Q: What does r2SCAN+rVV10 give for the 180° polarization domain wall on the (110) plane of orthorhombic Hf0.75Zr0.25O2 (space group No. 29, Pca2_1) (with the tetragonal pattern reversed and the polar layers in register, cations ordered with one Zr in each 12-atom cell)?
A: The average zirconium bond length within a domain is 2.159 Å, the average hafnium bond length within a domain is 2.144 Å, the d_mean(Hf) at the domain wall is 2.145 Å, the d_mean(Zr) at the domain wall is 2.157 Å, the mean bond length about Zr atoms at the energy maximum along the wall-migration path is 2.158 Å and the mean bond length about Hf atoms at the energy maximum along the wall-migration path is 2.142 Å.